First-principles data

r2SCAN meta-GGA run on Sc₂Mn₆S₉ (P-31m, #162) finished: shear modulus G = 44 GPa, Young modulus = 109 GPa
r2SCAN+rVV10 run on Li3W2O7 (Cmc21) finished: ρ = 6.82 g/cc, E_compound − E_competing phases = 59 meV/atom, cohesive energy per atom = 5.81 eV atom⁻¹, Fermi-level density of states = 0.26 per eV per atom
r2SCAN+rVV10 run on Zn₂YNaTe₄ (P-3m1, #164) finished: enthalpy of formation = -1.0 eV atom⁻¹
r2SCAN meta-GGA run on AuTlS (Pmma, #51), (010)-oriented surface (remark: may be polar) finished: surface energy γ = 0.5 J/m2